Simulation summary

At the HSE06 on r²SCAN+rVV10 geometries level, a free-standing (10-10) La₂O₃ slab (hexagonal, P-3m1) comprising 4 cation layers (planes indexed in a 3.9 × 3.9 × 6.1 Å lattice, (2×1) surface mesh, loading of 2 HF/48 Å² on each face) (remark: not checked against measurements) shows a surface energy σ (mean of both faces, relative to the crystal and free HF at 0 K) of -0.6 J/m2 and an energy with respect to hexagonal bulk (P-3m1) and isolated HF molecules at 0 K of -223.0 meV per cation.

According to HSE06 on r²SCAN+rVV10 geometries, the 4-cation-layer CeO₂(100) slab (fluorite, Fm-3m) in vacuum (bare surfaces) (remark: not checked against measurements) has a surface energy σ (mean of both faces) of 1.5 J/m2, a ΔE relative to bulk Fm-3m fluorite of 682.2 meV per cation and a vacuum-level difference ΔE_vac between the two sides (absolute value) of 0.01 eV.

At the PBEsol on r²SCAN+rVV10 geometries level, a slab model of the antipolar orthorhombic Pbca HfO₂ (100) surface (free-standing, 5 cation layers) (indexed with a = 10.0 Å, b = 5.2 Å, c = 5.0 Å, no adsorbates) (remark: not checked against measurements; it may have no barrier to the lower form; only metastable) shows a surface energy σ (mean of both faces) of 2.0 J/m2, an excess energy over the monoclinic bulk crystal (space group P21/c) of 711.8 meV per cation and a vacuum-level difference ΔE_vac between the two sides (absolute value) of 0.19 eV.

At the one-shot HSE06 on r²SCAN+rVV10 orbitals and geometries level, the 6-cation-layer rutile (P42/mnm) GeO₂(101) slab in vacuum (2×1 periodicity, 2 × (oxygen exchanged for NH) on each of the two faces per 46 Å² cell) (remark: not checked against measurements) shows a surface energy σ (mean of both faces, relative to the crystal and free NH3 and H2O at 0 K) of 1.3 J/m2, an energy relative to bulk rutile (P42/mnm) and free NH₃ and H₂O at 0 K of 316.3 meV per cation and an E_sub per O replaced by NH (referenced to the clean slab, NH₃ consumed, H₂O formed, negative if favored) of -0.418 eV.